Calculated properties

Task: estimate the r2SCAN result for the (001) surface of BaNi2S4 (P21/m) (ending in S over 2 S, from the bulk band edges).
Answer: electron affinity 5.33 eV